Simulation summary

bare TiN(100) vs. a-SiO2, σ(OH) = 4.1 nm⁻², initial uptake of tricarbonyl(1,3-cyclohexadiene)ruthenium after the inhibitor butanal (100 Pa; a layer with a one-molecule gap in each cell wherever it stays), precursor partial pressure 10 Pa | transition-state theory on r2SCAN+rVV10 (no better than guessing on published processes) (remark: this method missed its lab check on sticking probabilities; first steps on ideal surfaces, not a film's selectivity; one patch of a glass that a learned potential made; the limits are for a further step that takes 1 s or no time; the slab has a lower form; this approach missed its lab check on selectivity; uptake on SiO2 may be too low; uptake on TiN(100) is rough) | log₁₀ of uptake rate on TiN(100) over SiO2 (lower limit, 150 °C): -19.4 | log₁₀ of uptake rate on TiN(100) over SiO2 (lower limit, 250 °C): -15.7 | log₁₀ of uptake rate on TiN(100) over SiO2 (lower limit, 350 °C): -13.2 | upper bound on log10(r_TiN(100)/r_SiO2) at 150 °C: -8.3 | upper bound on log10(r_TiN(100)/r_SiO2) at 250 °C: -4.6 | upper bound on log10(r_TiN(100)/r_SiO2) at 350 °C: -4.2